First-principles data

formation of CoH(SiH2Cl)Cl(PF3)3 from CoH(PF3)3 and SiH2Cl2 by gas-phase oxidative addition by ωB97M-V//ωB97X-D3(BJ) => Eckart κ(T) for the highest transition state at T = 100 °C 1, Eckart κ(T) for the highest transition state at T = 200 °C 1, Eckart κ(T) for the highest transition state at T = 300 °C 1, Eckart κ(T) for the highest transition state at T = 400 °C 1